Al0.0625Ga0.9375As/In0.3125Ga0.6875P on In0.4375Ga0.5625P(001) was studied in HSE06 with spin–orbit coupling, where its electron barrier from the first layer into the second equals 0.214 eV, its hole barrier from the first layer into the second equals 0.400 eV, its computed first layer's gap equals 1.39 eV and its computed second layer's gap equals 2.01 eV.
the AlAs₁₋ₓSbₓ (x = 0.8125)–GaSb heterointerface grown on In₀.₈₇₅Ga₀.₁₂₅As(001) was studied in HSE06 with spin–orbit coupling, where its electron barrier from the first layer into the second equals -0.202 eV, its hole barrier from the first layer into the second equals -0.591 eV, its computed first layer's gap equals 1.45 eV and its computed second layer's gap equals 0.656 eV.
Within HSE06 with spin–orbit coupling, the InAs₁₋ₓSbₓ (x = 0.4375)–AlₓGa₁₋ₓSb (x = 0.1875) heterointerface grown on InP₀.₅Sb₀.₅(001) (remark: a layer has next to no gap) is found to have an electron barrier from the first layer into the second of 0.727 eV, a hole barrier from the first layer into the second of -0.156 eV, a computed first layer's gap of 0.0342 eV and a computed second layer's gap of 0.606 eV.
InAs/In0.8125Al0.125Ga0.0625As on GaSb(001) was studied in HSE06 with spin–orbit coupling, where its electron barrier from the first layer into the second equals 0.160 eV, its hole barrier from the first layer into the second equals 0.00790 eV, its computed first layer's gap equals 0.263 eV and its computed second layer's gap equals 0.430 eV.
Within HSE06 with spin–orbit coupling, the In₀.₁₈₇₅Al₀.₁₂₅Ga₀.₆₈₇₅As₀.₅P₀.₅–In₀.₁₈₇₅Al₀.₁₂₅Ga₀.₆₈₇₅As₀.₈₁₂₅P₀.₁₈₇₅ heterointerface grown on GaAs(001) is found to have an electron barrier from the first layer into the second of -0.172 eV, a hole barrier from the first layer into the second of -0.182 eV, a computed first layer's gap of 1.78 eV and a computed second layer's gap of 1.42 eV.
the AlₓGa₁₋ₓAs (x = 0.6875)–AlAs₁₋ₓPₓ (x = 0.375) heterointerface grown on In₀.₃₁₂₅Al₀.₆₈₇₅P(110) was studied in HSE06 with spin–orbit coupling, where its electron barrier from the first layer into the second equals -0.222 eV, its hole barrier from the first layer into the second equals 0.428 eV, its computed first layer's gap equals 1.82 eV and its computed second layer's gap equals 2.03 eV.
the Ge–Si₁₋ₓGeₓ (x = 0.53125) heterointerface grown on Si₀.₂₅Ge₀.₇₅(001) was studied in HSE06 with spin–orbit coupling, where its electron barrier from the first layer into the second equals -0.261 eV, its hole barrier from the first layer into the second equals 0.393 eV, its computed first layer's gap equals 0.704 eV and its computed second layer's gap equals 0.836 eV.
In0.875Ga0.125As0.75Sb0.25/In0.9375Ga0.0625As on InAs(001) was studied in HSE06 with spin–orbit coupling, where its electron barrier from the first layer into the second equals -0.0897 eV, its hole barrier from the first layer into the second equals 0.264 eV, its computed first layer's gap equals 0.103 eV and its computed second layer's gap equals 0.277 eV.
the InₓGa₁₋ₓAs (x = 0.375)–In₀.₄₃₇₅Al₀.₅₆₂₅As₀.₁₈₇₅P₀.₈₁₂₅ heterointerface grown on GaAs(001) was studied in HSE06 with spin–orbit coupling, where its electron barrier from the first layer into the second equals 0.480 eV, its hole barrier from the first layer into the second equals 0.804 eV, its computed first layer's gap equals 0.823 eV and its computed second layer's gap equals 2.11 eV.
the AlₓGa₁₋ₓAs (x = 0.375)–In₀.₀₆₂₅Al₀.₉₃₇₅As₀.₆₈₇₅P₀.₃₁₂₅ heterointerface grown on GaAs(001) was studied in HSE06 with spin–orbit coupling, where its electron barrier from the first layer into the second equals -0.278 eV, its hole barrier from the first layer into the second equals 0.425 eV, its computed first layer's gap equals 1.81 eV and its computed second layer's gap equals 1.96 eV.
Within HSE06 with spin–orbit coupling, ZnS0.375Te0.625/InP on InP(110) (remark: this method failed a lab check: barrier for electrons) is found to have an electron barrier from the first layer into the second of -0.524 eV.
the InP–Hg₀.₂₅Cd₀.₁₈₇₅Mg₀.₅₆₂₅S heterointerface grown on InP(110) was studied in HSE06 with spin–orbit coupling (remark: this method failed a lab check: barrier for electrons), where its electron barrier from the first layer into the second equals -0.123 eV.
Within HSE06 with spin–orbit coupling, the GaAs–In₀.₄₃₇₅Ga₀.₅₆₂₅As₀.₃₁₂₅P₀.₆₈₇₅ heterointerface grown on GaAs(001) is found to have an electron barrier from the first layer into the second of 0.0342 eV, a hole barrier from the first layer into the second of 0.227 eV, a computed first layer's gap of 1.30 eV and a computed second layer's gap of 1.57 eV.
Within HSE06 with spin–orbit coupling, the Si₁₋ₓGeₓ (x = 0.59375)–Si₁₋ₓGeₓ (x = 0.40625) heterointerface grown on Si₀.₅Ge₀.₅(001) is found to have an electron barrier from the first layer into the second of -0.187 eV, a hole barrier from the first layer into the second of 0.156 eV, a computed first layer's gap of 0.955 eV and a computed second layer's gap of 0.924 eV.
Al0.3125Ga0.6875As/In0.0625Ga0.9375As0.75P0.25 on GaAs(110) was studied in HSE06 with spin–orbit coupling, where its electron barrier from the first layer into the second equals -0.212 eV, its hole barrier from the first layer into the second equals -0.0926 eV, its computed first layer's gap equals 1.72 eV and its computed second layer's gap equals 1.41 eV.
Within HSE06 with spin–orbit coupling, the CdTe–CdₓMg₁₋ₓTe (x = 0.1875) heterointerface grown on Hg₀.₅Mg₀.₅Te(001) is found to have an electron barrier from the first layer into the second of 0.750 eV, a hole barrier from the first layer into the second of 0.558 eV, a computed first layer's gap of 1.26 eV and a computed second layer's gap of 2.57 eV.
Within HSE06 with spin–orbit coupling, Si0.375Ge0.625/Si on Si(001) is found to have an electron barrier from the first layer into the second of -0.227 eV, a hole barrier from the first layer into the second of 0.657 eV, a computed first layer's gap of 0.693 eV and a computed second layer's gap of 1.12 eV.
the InₓGa₁₋ₓAs (x = 0.3125)–In₀.₁₂₅Ga₀.₈₇₅As₀.₈₁₂₅P₀.₁₈₇₅ heterointerface grown on GaAs(001) was studied in HSE06 with spin–orbit coupling, where its electron barrier from the first layer into the second equals 0.247 eV, its hole barrier from the first layer into the second equals 0.176 eV, its computed first layer's gap equals 0.878 eV and its computed second layer's gap equals 1.30 eV.
the Si₁₋ₓGeₓ (x = 0.3125)–Si₁₋ₓGeₓ (x = 0.6875) heterointerface grown on Si(001) was studied in HSE06 with spin–orbit coupling, where its electron barrier from the first layer into the second equals 0.145 eV, its hole barrier from the first layer into the second equals -0.390 eV, its computed first layer's gap equals 0.896 eV and its computed second layer's gap equals 0.651 eV.
Within HSE06 with spin–orbit coupling, the GaSb–InAs₁₋ₓPₓ (x = 0.125) heterointerface grown on GaSb(001) is found to have an electron barrier from the first layer into the second of -0.828 eV, a hole barrier from the first layer into the second of 0.583 eV, a computed first layer's gap of 0.589 eV and a computed second layer's gap of 0.344 eV.
Within HSE06 with spin–orbit coupling, the ZnO–CdₓZn₁₋ₓO (x = 0.1875) heterointerface grown on ZnO(0001) is found to have an electron barrier from the first layer into the second of -0.462 eV, a computed first layer's gap of 2.47 eV and a computed second layer's gap of 1.91 eV.
Within HSE06 with spin–orbit coupling, the HgₓZn₁₋ₓS (x = 0.4375)–Zn₀.₅Cd₀.₁₂₅Mg₀.₃₇₅S₀.₇₅Se₀.₁₂₅Te₀.₁₂₅ heterointerface grown on GaAs(001) is found to have an electron barrier from the first layer into the second of 0.952 eV, a hole barrier from the first layer into the second of -0.00980 eV, a computed first layer's gap of 1.71 eV and a computed second layer's gap of 2.66 eV.
Within a dielectric-dependent hybrid with spin–orbit coupling, the LaScO₃–BaSnO₃ heterointerface grown on Ba₀.₅Pb₀.₅SnO₃(001) (remark: this method failed a lab check: barrier for electrons) is found to have an electron barrier from the first layer into the second of -3.39 eV.
Within HSE06 with spin–orbit coupling, the AlSb–In₀.₅Al₀.₅As₀.₅₆₂₅Sb₀.₄₃₇₅ heterointerface grown on GaSb(110) is found to have an electron barrier from the first layer into the second of -0.598 eV, a hole barrier from the first layer into the second of 0.119 eV, a computed first layer's gap of 1.43 eV and a computed second layer's gap of 0.954 eV.
the MgS₁₋ₓTeₓ (x = 0.25)–Zn₀.₂₅Cd₀.₁₂₅Mg₀.₆₂₅S₀.₄₃₇₅Se₀.₅₆₂₅ heterointerface grown on CdS₀.₉₃₇₅Te₀.₀₆₂₅(110) was studied in HSE06 with spin–orbit coupling, where its electron barrier from the first layer into the second equals -0.478 eV, its hole barrier from the first layer into the second equals 0.328 eV, its computed first layer's gap equals 3.00 eV and its computed second layer's gap equals 2.85 eV.
the ZnₓCd₁₋ₓSe (x = 0.375)–Zn₀.₄₃₇₅Mg₀.₅₆₂₅S₀.₄₃₇₅Se₀.₅₆₂₅ heterointerface grown on InP(001) was studied in HSE06 with spin–orbit coupling, where its electron barrier from the first layer into the second equals 0.845 eV, its hole barrier from the first layer into the second equals 0.562 eV, its computed first layer's gap equals 1.62 eV and its computed second layer's gap equals 3.03 eV.
the ZnTe–Cd₀.₇₅Mg₀.₂₅S₀.₅₆₂₅Se₀.₄₃₇₅ heterointerface grown on ZnTe(110) was studied in HSE06 with spin–orbit coupling, where its electron barrier from the first layer into the second equals -1.16 eV, its hole barrier from the first layer into the second equals 1.11 eV, its computed first layer's gap equals 1.99 eV and its computed second layer's gap equals 1.94 eV.
the In₀.₃₁₂₅Ga₀.₆₈₇₅As₀.₇₅P₀.₂₅–Al₀.₂₅Ga₀.₇₅As₀.₈₁₂₅P₀.₁₈₇₅ heterointerface grown on GaAs(001) was studied in HSE06 with spin–orbit coupling, where its electron barrier from the first layer into the second equals 0.416 eV, its hole barrier from the first layer into the second equals 0.189 eV, its computed first layer's gap equals 1.16 eV and its computed second layer's gap equals 1.77 eV.
the In₀.₃₇₅Al₀.₄₃₇₅Ga₀.₁₈₇₅As–Al₀.₆₂₅Ga₀.₃₇₅As₀.₃₇₅Sb₀.₆₂₅ heterointerface grown on InP(001) was studied in HSE06 with spin–orbit coupling, where its electron barrier from the first layer into the second equals 0.577 eV, its hole barrier from the first layer into the second equals -0.468 eV, its computed first layer's gap equals 1.28 eV and its computed second layer's gap equals 1.38 eV.
In0.375Al0.625Sb/In0.875Ga0.125Sb on InAs0.1875Sb0.8125(001) was studied in HSE06 with spin–orbit coupling, where its electron barrier from the first layer into the second equals -0.702 eV, its hole barrier from the first layer into the second equals -0.203 eV, its computed first layer's gap equals 0.966 eV and its computed second layer's gap equals 0.0600 eV.
Within HSE06 with spin–orbit coupling, the CdTe–Zn₀.₃₁₂₅Cd₀.₀₆₂₅Mg₀.₆₂₅Te heterointerface grown on Hg₀.₅Mg₀.₅Te(001) is found to have an electron barrier from the first layer into the second of 0.680 eV, a hole barrier from the first layer into the second of 0.363 eV, a computed first layer's gap of 1.26 eV and a computed second layer's gap of 2.31 eV.
MgS0.4375Te0.5625/AlP0.0625Sb0.9375 on InAs(110) was studied in HSE06 with spin–orbit coupling (remark: this method failed a lab check: barrier for electrons), where its electron barrier from the first layer into the second equals 0.0966 eV.